Q: What does PBEsol on HSE06 geometries give for a Ti_Hf-Va_O pair in zircon-type HfSiO4 (charge +1, spin 1/2, about Cs symmetry, nucleus: Ti with 7 O at 2.02 to 2.50 Å, part of the defect and with the most spin) (remark: not checked against measurements)?
A: The quadrupole coupling eQVzz/h of ⁴⁷Ti is -32.0 MHz.